We ran LAK on r2SCAN geometries on an O atom (bonded to 1 In, 1 Ga and 2 Zn; 3.65 Å from the defect) at an O vacancy (charge 0; the missing O was bonded to 2 Ga and 1 Zn; nearest metals Ga at 1.3 Å, Ga at 1.3 Å, Zn at 3.0 Å, Zn at 3.0 Å and Zn at 3.5 Å) in amorphous multicomponent oxide with In, Ga and Zn cations in a mole ratio of 1:3:6 (remark: such values missed their lab check; a learned potential made the glass; includes a lasting rearrangement of the glass; the sign means little, as η is near 1) and found that its electric quadrupole coupling constant C_Q of the O-17 nucleus is 2.16 MHz.